Simulation summary

Task: estimate the rev-vdW-DF2 result for Hg₃S₂O₆ (#2).
Answer: net moment 0.00 μB/atom

Task: estimate the r2SCAN+rVV10 result for Na₃AgTe₂ (#72).
Answer: volume 31.4 Å³/atom

Q: What does r2SCAN+rVV10 give for a (001)-oriented surface of LiIn₃As₂Se₂ (#115)?
A: The surface energy is 0.47 J/m2.

Task: estimate the r2SCAN+rVV10 result for BaAgCuAlSe₄ (#82).
Answer: shear modulus 20 GPa and Young's modulus 53 GPa

Q: What does HSE06+D3 give for SiSF8 (R3m)?
A: The energy of formation is -2.45 eV/atom.

Task: estimate the DFT (r2SCAN) result for LiCu₂PSe₄ (#82).
Answer: volume 21.0 Å³/atom

Task: estimate the the Bethe-Salpeter equation for an X-ray absorption spectrum (on r2SCAN's bands) result for cubic SrF2 (Fm-3m).
Answer: cross-section at the first peak of the F K edge by the Bethe-Salpeter equation 2.06 Mb

Task: estimate the r2SCAN+rVV10 result for Ba₅SrTe₂O₁₂ (#88).
Answer: energy of formation -2.57 eV/atom

Q: What does DFT (r2SCAN) give for Na₅Ca₃Pd (#189)?
A: The ratio of the second-greatest to the greatest of the three principal plasma energies is 0.97, the share of sunlight that a flat surface absorbs is 17 %, the transmittance of daylight through a film 10 nm thick is 72 %, the plasmonic quality −ε1/ε2 at 633 nm is 3.58, the reflectance at 633 nm is 85 % and the contrast of the reflectance between polarisations at 633 nm is 3 points.

Q: What does DFT (r2SCAN) give for Cs₃KHf₂O₆ (#11)?
A: The density is 5.95 g/cm³, the energy above competing phases is 15 meV/atom and the cohesive energy is 5.42 eV/atom.

Q: What does Boltzmann equation in the hybrid HSE06 give for Al₂O₃ (#160) (temperature: 300, grain: 20)?
A: The mean lattice thermal conductivity at 300 K by the Boltzmann equation in HSE06 is 16.91 W/(m K), the lattice thermal conductivity in its worst direction at 300 K by the Boltzmann equation in HSE06 is 16.67 W/(m K), the ratio of the best direction's lattice thermal conductivity to the worst's at 300 K by the Boltzmann equation in HSE06 is 1.04, the mean width of the phonons, as a share of their frequency, at 300 K by the Boltzmann equation in HSE06 is 2.16 %, the share of the lattice thermal conductivity that is tunnelling between modes at 300 K by the Boltzmann equation in HSE06 is 2.98 % and the mean lattice thermal conductivity in HSE06 at 300 K in grains of 20 nm is 8.5 W/(m K).
As measured, Al2O3 (sapphire (α), R-3c) has a thermal conductivity of 30 W/(m K) (300 K).

Q: What does AMSET, without screening, in r2SCAN with spin-orbit coupling give for NaCaHgBi (#216) (temperature: 300, carriers: holes, doping: 19)?
A: The mobility of holes at 300 K by AMSET is 639 cm²/(V s) and the Seebeck coefficient with 10¹⁹ holes per cm³ at 300 K by AMSET is 253 μV/K.

Q: What does r2SCAN, harmonic give for AlCl₃ (#70)?
A: The lowest optical phonon at Γ (negative if imaginary) by r2SCAN is 56 cm⁻¹, the highest phonon at Γ without the LO shift by r2SCAN is 432 cm⁻¹, the lowest phonon among the waves that double the cell (negative if imaginary) by r2SCAN is 29 cm⁻¹, the most imaginary phonon (negative, or 0 if there is none) by r2SCAN is 0 cm⁻¹, the top of the phonon spectrum by r2SCAN is 474 cm⁻¹ and the mean phonon frequency by r2SCAN is 228 cm⁻¹.

Q: What does DFT (r2SCAN) give for chalcopyrite GaAlN₂?
A: The calculated band gap is 3.43 eV.

Q: What does HSE06, on the structure from r2SCAN+U, of the electrons alone, at long wavelengths give for NiTa₂O₆ (#150)?
A: The birefringence is 0.096 and the refractive index is 2.222.

Task: estimate the DFT (r2SCAN) result for GdFeNi₄ (#51).
Answer: bulk modulus 152 GPa

Task: estimate the DFT (PBEsol) result for the (103) surface of Tc6GeSi (P4/mmm).
Answer: work function 4.80 eV

Q: What does G0W0 from r2SCAN give for InO (#139) (start: r²SCAN)?
A: The least direct gap by G0W0 from r2SCAN is 1.91 eV and the excess of the least direct gap over the band gap by G0W0 from r2SCAN is 0.00 eV.

Q: What does ensemble Monte Carlo (on r2SCAN's valleys corrected by HSE06, with an input set by hand) give for inverse spinel MgIn₂S₄ (#74) (bands: hse06, direction: fastest, kelvin: 300, field: 100, length: 50, mass: 0.22, screening: 0.124) (remark: with an input chosen by hand)?
A: The mean velocity of electrons over their first 50 nm at 100 kV/cm is 1.12 10⁷ cm/s and the electron mobility along the field by Monte Carlo is 170 cm²/(V s).

Q: What does DFT (r2SCAN) give for a (101)-oriented surface of FeCoSi₂ (#4)?
A: The work function is 4.99 eV.

Q: What does DFT (r2SCAN) give for Cs₂NaAs₃O₉ (#14)?
A: The shear modulus is 12 GPa and the Young's modulus is 32 GPa.

Task: estimate the DFT (r2SCAN) result for the (10-1) surface of Y2ZrN3 (C2/m).
Answer: work function 1.65 eV

Q: What does AMSET without the carriers' screening of phonons (r2SCAN's bands fitted to HSE06's, with spin-orbit coupling) give for LiMoO₂ (#2) (temperature: 900, bands: hse06, carriers: holes, doping: 19)?
A: The Seebeck coefficient with 10¹⁹ holes per cm³ at 900 K by AMSET is 637 μV/K, the peak power factor with holes at 900 K by AMSET is 6.1 μW/(cm K²), the peak power factor with holes at 900 K by AMSET along the best axis is 17.5 μW/(cm K²), the ratio of the best axis's peak power factor with holes at 900 K by AMSET to the worst axis's at that doping is 68.2 and the peak figure of merit with holes at 900 K for an assumed lattice is 0.49.

Q: What does hybrid DFT (HSE06) give for CaSiTeO₆ (#149)?
A: The calculated least direct gap is 5.74 eV.

Q: What does DFT (r2SCAN) give for Mg9GaO8 (P-3m1)?
A: The energy of formation is -2.62 eV/atom.

Q: What does DFT (r2SCAN) give for a (0001)-oriented surface of Ti₄SiC₃ MAX phase?
A: The surface energy is 2.75 J/m2.

Q: What does DFT (r2SCAN) give for ZrRuRhAl (#129)?
A: The net moment is 0.00 μB/atom.

Task: estimate the DFT (r2SCAN) result for Hf₂TiSnB₄ (#187).
Answer: shear modulus 153 GPa and Young's modulus 363 GPa

Task: estimate the DFT (r2SCAN) result for TmHO (P-43m) (remark: 4f moments left out).
Answer: net moment 0.00 μB/atom

Task: estimate the anisotropic Eliashberg theory in PBEsol result for AlTi₄N₅ (#139).
Answer: superconducting temperature by anisotropic Eliashberg theory 14.1 K

Task: estimate the r2SCAN's bands fitted to HSE06's (with spin-orbit coupling) result for Au₃TaTe₄ (#215) (temperature: 600, bands: hse06, carriers: electrons, doping: 19).
Answer: band gap of the bands used, in HSE06 with spin-orbit coupling 1.65 eV

Task: estimate the r2SCAN+rVV10 result for the (113) surface of La4Bi2O3 (P42/nnm).
Answer: work function 3.40 eV